[WC] BaAgO2 [P4/mmm], neutral Ag-on-Ba antisite, 32-atom cell: electronic DOS in a window of about ±0.4 eV centered on the Fermi energy = 0.616 states/eV per atom
[BEEF-vdW] famatinite Cu3SbS4 [I-42m]: electronic DOS in a window of about ±0.4 eV centered on the Fermi energy = 0.375 states/eV per atom